Computed values

We ran GGA-PBEsol on a silver substitutional on gold (AgAu) in Au2 Te2 Y7 (space group Imm2, no. 44) (on 1 of 6 sublattice sites) and found that its electronic DOS in a window of about ±0.4 eV centered on the Fermi energy is 0.977 states/eV per atom.
We ran HSE06 hybrid DFT on In1 Sb1 Sn1(11-20) (space group R3m, no. 160) (6.3 Å slab) and found that its calculated energy band gap is 0.00 eV.